First-principles data

Pm-3m ScAl3(100) on R-3m CuGaO2(01-12) by r2SCAN+rVV10 => shortest interatomic distance across the interface 1.84 Å, interface dipole potential step ΔV 0.66 eV
P-62m Pd2Ge(11-21) on R3m RbIO3(11-20) by r2SCAN+rVV10 => shortest interatomic distance across the interface 2.04 Å, interface dipole potential step ΔV 1.12 eV
Cmcm HfGe2(010) on Cmcm Sr3Sn2O7(100) by r2SCAN+rVV10 => shortest interatomic distance across the interface 1.88 Å, interface dipole potential step ΔV 3.01 eV
BaAg<sub>2</sub>(011) [Imma] grown on La<sub>2</sub>SiO<sub>5</sub>(10-1) [P2<sub>1</sub>/c] by r2SCAN+rVV10 => shortest interatomic distance across the interface 2.59 Å, interface dipole potential step ΔV -0.28 eV
Hf(0001) [P6<sub>3</sub>/mmc] grown on LiO(0001) [P6<sub>3</sub>/mmc] by r2SCAN+rVV10 => shortest interatomic distance across the interface 1.98 Å, interface dipole potential step ΔV 1.66 eV
MgSe(100) [Fm-3m] grown on SrBi<sub>2</sub>Ta<sub>2</sub>O<sub>9</sub>(100) [Cmc2<sub>1</sub>] by r2SCAN+rVV10 => shortest interatomic distance across the interface 2.00 Å, interface dipole potential step ΔV -1.26 eV
Fm-3m Al(110) on R3m InSe(0001) by r2SCAN+rVV10 => shortest interatomic distance across the interface 2.88 Å, interface dipole potential step ΔV -0.09 eV
Bi(01-12) [R-3m] grown on AgAlTe<sub>2</sub>(101) [I-42d] by r2SCAN+rVV10 => shortest interatomic distance across the interface 2.82 Å, interface dipole potential step ΔV -1.08 eV
Fe<sub>3</sub>Al<sub>2</sub>Si<sub>4</sub>(010) [Cmcm] grown on Ho<sub>2</sub>O<sub>2</sub>Se(0001) [P-3m1] by r2SCAN+rVV10 => shortest interatomic distance across the interface 1.76 Å, interface dipole potential step ΔV 1.50 eV
I4/mmm In(101) on P4mm PbTiO3(100) by r2SCAN+rVV10 => shortest interatomic distance across the interface 2.44 Å, interface dipole potential step ΔV 0.34 eV
SiTe<sub>2</sub>(0001) [P-3m1] grown on AlGa<sub>3</sub>N<sub>4</sub>(010) [Cm] [wurtzite (11-20)] by r2SCAN+rVV10 => shortest interatomic distance across the interface 2.91 Å, interface dipole potential step ΔV -0.43 eV
Cu<sub>3</sub>Sn(100) [Pmmn] grown on Sr<sub>4</sub>P<sub>2</sub>O(101) [I4/mmm] by r2SCAN+rVV10 => shortest interatomic distance across the interface 2.29 Å, interface dipole potential step ΔV 2.83 eV
Ru(10-10) [P6<sub>3</sub>/mmc] grown on HoNiSb(110) [F-43m] by r2SCAN+rVV10 => shortest interatomic distance across the interface 2.28 Å, interface dipole potential step ΔV 1.15 eV
W<sub>2</sub>C(010) [Pbcn] grown on Ta<sub>2</sub>O<sub>5</sub>(110) [C2/c] by r2SCAN+rVV10 => shortest interatomic distance across the interface 2.00 Å, interface dipole potential step ΔV 1.11 eV
Ag(111) [Fm-3m] grown on RbDyO<sub>2</sub>(10-14) [R-3m] by r2SCAN+rVV10 => shortest interatomic distance across the interface 2.37 Å, interface dipole potential step ΔV 2.18 eV
YIr<sub>2</sub>(110) [Fd-3m] grown on RbTmO<sub>2</sub>(10-14) [R-3m] by r2SCAN+rVV10 => shortest interatomic distance across the interface 2.07 Å, interface dipole potential step ΔV 3.18 eV